Computed values

At the ωB97X-D3(BJ) level, gaseous RuH2(PF3)4⁻ (doublet, anion of: dihydridotetrakis(trifluorophosphine)ruthenium) shows a smallest angle subtended at ruthenium by two bonded phosphorus atoms of 93 deg and a largest P–Ru–P bond angle of 158 deg.